Task: estimate the DFT-PBEsol result for the (110) surface plane of MgLa₂O₄ (magnesium lanthanum oxide) [Cmce, #64] (slab thickness = 5.0 Å).
Answer: electron affinity χ 1.43 eV